Calculated properties

Formula & Space group & Case & Theory & Result \\
\hline
ordered In₀.₆₂₅Ga₀.₃₇₅P & Cm & neutral Oᵢ, 32-atom supercell, referenced to the pure elements & PBEsol & energy of formation -1.7 eV \\
Fe2Co2Ge & R-3m & - & r2SCAN & theoretical bandgap energy 0.0 eV \\